Calculated properties

InAl₅N₅P (space group #156) / MS-PBEl / density of states within about 0.4 eV of the Fermi energy 0.043 states/eV per atom
BaMg₂PtAu (space group #107) / r2SCAN+D3(BJ) / mean atomic volume 23.4 Å³/atom
FePdSb4 (space group P21/c), (001) surface, 6.4 Å film / HSE06 / theoretical VBM–CBM gap 0.00 eV
BaMgAg (space group #139), (100) facet, film thickness 9.4 Å / LDA (remark: doubtful) / vacuum work function 2.89 eV
TaTiSi₂, (112̄0)-cut slab, ~7 Å thick ({110} of the parent cubic lattice), outermost Si replaced by C / PBEsol / theoretical VBM–CBM gap 0.00 eV
Hf2AlB6 (space group P6/mmm), (10-10) surface, 13.9 Å film / mBEEF / vacuum work function 4.44 eV
Mg₂ZnSSe₂ (space group #36), (100) facet, film thickness 18.5 Å / r²SCAN / electron affinity (EA) 3.10 eV
inverse Heusler Fe₂NiGa / PBEsol / min. optical phonon freq. at Γ (imag. as negative) 214.2 cm-1